Calculated properties

formula & symmetry & case & functional & result \\
\hline
AgCuAuI2Br2 & C2, No. 5 & m/n superlattice, m = 1, n = 1 & WC & atomic volume 29.1 A^3/atom \\
CdY3Al2 & P4/mmm & - & HISS & atomic volume 24.2 A^3/atom \\
hafnium titanium arsenide (HfTiAs) & Cmm2, No. 35 & m/n superlattice, m = 2, n = 2 & GGA-PBEsol & density of states N(E) averaged over approximately EF ± 0.4 eV 0.681 states/eV per atom \\
zirconium titanium silicide (ZrTiSi) & Pma2, No. 28 & m/n superlattice, m = 2, n = 2 & r²SCAN & computed energy gap 0.00 eV \\